compound; system; method; remark; result
amorphous Ga-Zn-O with Ga:Zn = 2:1; "Ga atom (bonded to 4 O; 2.50 Å from the defect) at interstitial H (charge -1; as H on metal; nearest metals Zn at 1.7 Å, Zn at 1.7 Å, Ga at 2.5 Å, Ga at 3.1 Å and Ga at 3.3 Å)"; DFT (r2SCAN); "such values missed their lab check; a learned potential made the glass; usually not the lowest form at this charge; includes a lasting rearrangement of the glass"; "⁷¹Ga QCC (C_Q) -12.5 MHz; η (EFG) 0.76"
amorphous In-Ga oxide (In:Ga = 1:5); Ga atom (bonded to 5 O at 1.88 to 2.02 Å), defect-free, quenched sample 4; HSE06 on r2SCAN geometries; "such values missed their lab check; a learned potential made the glass"; ⁷¹Ga QCC (C_Q) -7.9 MHz